Calculated properties

Crystal, Space group, Theory, Density of states within about 0.2 eV of the Fermi energy [states/eV per atom]
ordered SnSe1.5Te0.5, #156, rSCAN, 0.486